The initial uptake of bis(ethylcyclopentadienyl)ruthenium after the inhibitor (dimethylamino)trimethylsilane (100 Pa; a layer with a one-molecule gap in each cell wherever it stays, which leaves SiOCH with none) on TiN(111), with a full layer of NH in the places of the next N versus methylated amorphous SiO2 (a model of SiOCH), with 2.8 Si-CH3 and 1.4 OH per nm² (precursor at 10 Pa) was studied in transition-state theory on r²SCAN+rVV10 (no better than guessing on published processes) (remark: this method missed its lab check on sticking probabilities; first steps on ideal surfaces, not a film's selectivity; one patch of a glass that a learned potential made; the limits are for a further step that takes 1 s or no time; the slab may have a lower form; this approach missed its lab check on selectivity; uptake on NH-covered TiN may be too low; uptake on SiOCH may be too high), where its lower limit of log10 of the uptake rate on NH-covered TiN over that on SiOCH (150 °C) equals -10.7 and its upper limit of log10 of the uptake rate on NH-covered TiN over that on SiOCH (150 °C) equals -6.8.